4H-silicon carbide [P63mc], substitutional strontium impurity at the silicon site, Wyckoff 2a site with 4 C neighbours, mean distance 1.88 Å, chemical potentials set to the elemental phases by r2SCAN with HSE06 band edges (remark: not converged with the cell's size; not checked against measurements) -> E_form (EF at midgap) 7.29 eV, stable charge state q at midgap EF -1 e
silicon, substitutional sodium, using elemental reference phases for the atomic chemical potentials by rev-vdW-DF2 with HSE06 band edges (remark: not checked against measurements) -> E_form (EF at midgap) 3.65 eV, stable charge state q at midgap EF 0.00 e